Computed values

clean RuAl(110) surface, C atom (bonded to 3 H, and to Al and 2 Ru of the surface) of intact adsorbed CH3, coverage = 1.00/nm2 by RPBE ΔSCF on r2SCAN+rVV10 geometries (remark: its lab check passed, but had no case like this) → core-level C 1s binding energy (from the Fermi level, calibrated to one measured line) 284.14 eV